When a Ni_Zn center in MgZnO₂ in Pmc2₁ (ordered phase of the alloy) is calculated with DFT (r2SCAN), the nearest-neighbour Ni–O distance, charge state 0 is 1.98 Å and the distance of the Ni atom from the lattice site, charge 0 is 0.06 Å.